Simulation summary

When gaseous TeMe(NiPr2)⁻ (doublet, in loosely held pieces, anion of: (diisopropylamido)(methyl)tellurium) is calculated with ωB97X-D3(BJ), the shortest Te-C distance is 2.166 Å and the Te-N distance is 4.733 Å.